Simulation summary

Q: What does r²SCAN give for PON (P1, triclinic)?
A: The volumetric mass density is 2.15 g cm⁻³ and the cohesive energy per atom is 4.71 eV/atom.

Task: estimate the r²SCAN result for alpha-CaF₂.
Answer: volumetric mass density 3.22 g cm⁻³, E_compound − E_competing phases -1359 meV per atom and cohesive energy per atom 5.53 eV/atom
When it is measured, the density is 3.18 g/cm³ (natural) and the cohesive energy is 1548 kJ/mol (enthalpy of atomization).

Task: estimate the r²SCAN result for SrMn2PtTe6 (Pm).
Answer: volumetric mass density 6.34 g cm⁻³, E_compound − E_competing phases 81 meV per atom, cohesive energy per atom 3.45 eV/atom and DOS at the Fermi level 0.19 per eV per atom

Q: What does r2SCAN+rVV10 give for SnZnSiO₅ (Pnna, orthorhombic)?
A: The volumetric mass density is 4.50 g cm⁻³, the E_compound − E_competing phases is 271 meV per atom and the cohesive energy per atom is 5.06 eV/atom.

Task: estimate the r²SCAN result for Al₂Mn₂Y (I4/mmm, tetragonal).
Answer: volumetric mass density 4.39 g cm⁻³, E_compound − E_competing phases 88 meV per atom, cohesive energy per atom 3.84 eV/atom and DOS at the Fermi level 0.52 per eV per atom

Task: estimate the r2SCAN+rVV10 result for Co₂P (Fm3̄m, cubic).
Answer: volumetric mass density 7.48 g cm⁻³, cohesive energy per atom 4.97 eV/atom and DOS at the Fermi level 0.44 per eV per atom
As measured, Co2P (Pnma) has a density of 7.55 g/cm³ (X-ray).

Task: estimate the r2SCAN+rVV10 result for Ga₃Br₅ (P1̄, triclinic).
Answer: volumetric mass density 4.01 g cm⁻³, E_compound − E_competing phases 26 meV per atom and cohesive energy per atom 2.82 eV/atom

Q: What does r2SCAN+rVV10 give for In₂AsN (I4̄2d, tetragonal)?
A: The volumetric mass density is 6.35 g cm⁻³, the E_compound − E_competing phases is 105 meV per atom, the cohesive energy per atom is 3.44 eV/atom and the DOS at the Fermi level is 0.00 per eV per atom.